Computed values

r2SCAN meta-GGA run on In3RuY2 (10-10) (P63/mmc), 15.0-Å-thick slab finished: computed VBM–CBM gap = 0.0 eV
vdW-DF2 run on Mo2Ta5, (001)-oriented slab, approx. thickness: 14 Å, orientation: {310} (parent cubic basis) finished: computed VBM–CBM gap = 0.0 eV
HSE12s run on Ti6CSb2 (Fm-3m) finished: computed VBM–CBM gap = 0.0 eV
HSE06 hybrid DFT run on BaSn5Te6 (C2/m), (010) surface, 13.6 Å film finished: computed VBM–CBM gap = 0.9 eV
HSE06+D3 run on Po2Bi2S (R-3m), sheet, 2 layers finished: computed VBM–CBM gap = 0.7 eV
HISS run on BNZr2 (Cmcm) finished: computed VBM–CBM gap = 0.0 eV
HISS+SOC run on Zr2Pd2AlSb (I-42d), (110) surface, 6.6 Å film finished: computed VBM–CBM gap = 0.0 eV
r2SCAN meta-GGA run on V9Ir (C2/m), (100) surface, 12.0 Å film finished: computed VBM–CBM gap = 0.0 eV
HSE06 hybrid DFT run on Au12Ge (001) (Im-3), 3.8-Å-thick slab finished: computed VBM–CBM gap = 0.0 eV
DFT-LDA run on magnesium ditelluride (Pnnm) finished: computed VBM–CBM gap = 0.6 eV
DFT (PBEsol) run on In2Sn5 (100) (Immm), 8.4-Å-thick slab finished: computed VBM–CBM gap = 0.0 eV
HSE06 hybrid DFT run on NbRh, (101)-oriented slab, around 11 Å in thickness finished: computed VBM–CBM gap = 0.0 eV
HISS+SOC run on Hf4NbMoC4N2 (C2) finished: computed VBM–CBM gap = 0.0 eV
HSE06 hybrid DFT run on AcO6OsRb2 (110) (Fm-3m), 6.1-Å-thick slab finished: computed VBM–CBM gap = 0.0 eV
TASK run on Mg3S2Se (Immm), (010) surface, 13.2 Å film finished: computed VBM–CBM gap = 4.3 eV
DFT (PBEsol) run on AgInSr (10-10) (P-62m), 13.5-Å-thick slab finished: computed VBM–CBM gap = 0.0 eV
r2SCAN meta-GGA run on Au5Cu, (100) film, about 10 Å thick, with Pd for the outermost Au finished: computed VBM–CBM gap = 0.0 eV
HISS+SOC run on strontium polonide (001) (Fm-3m), 6.8-Å-thick slab finished: computed VBM–CBM gap = 2.1 eV
PBEsol+D3(BJ) run on KNa5As2 (Immm) finished: computed VBM–CBM gap = 0.0 eV
r²SCAN+rVV10 run on MoPt2Se8V (P2) (remark: doubtful) finished: computed VBM–CBM gap = 0.0 eV
HSE06 hybrid DFT run on AlIn4P3Sb2 (Imm2) finished: computed VBM–CBM gap = 0.7 eV
HSE06 hybrid DFT run on Ga4PtY (110) (Cmcm), 8.1-Å-thick slab finished: computed VBM–CBM gap = 0.0 eV
BLYP run on CoGe2NiZr2 (P-4m2) finished: computed VBM–CBM gap = 0.0 eV
r²SCAN+SOC run on Ta3W4 (I4/mmm), (001) surface, 11.3 Å film finished: computed VBM–CBM gap = 0.0 eV